Calculations on K2Cu2CrTe4 [C2/m, monoclinic] with r2SCAN meta-GGA yield a formation energy of -0.64 eV per atom.

Calculations on MoCr2AlC2 [P6_3/mmc, hexagonal] with DFT (PBEsol) yield a formation energy of -0.13 eV per atom.

With revTPSS, we obtain for tricopper phosphide [Pm-3m, cubic] a formation energy of 0.51 eV per atom. When Cu3P (P63cm) is measured, the formation enthalpy is -152.3 kJ/mol (298 K).

Calculations on Sr3PtAl2InSi2 [Amm2, orthorhombic] with r2SCAN meta-GGA yield a formation energy of -0.57 eV per atom.

Calculations on LiTi3O6 [Cm, monoclinic] with DFT (PBEsol) yield a formation energy of -3.00 eV per atom.

Calculations on GeSb4Se7 [P-3m1, trigonal] with DFT (PBEsol) (remark: doubtful: it includes the strain energy of another functional's geometry) yield a formation energy of -0.26 eV per atom.

With DFT (PBEsol), we obtain for La4Al3In [C2/m, monoclinic] a formation energy of -0.44 eV per atom.

Calculations on SnSi5CGe5 [P3m1, trigonal] with DFT-LDA (remark: doubtful: it includes the strain energy of another functional's geometry) yield a formation energy of 0.26 eV per atom.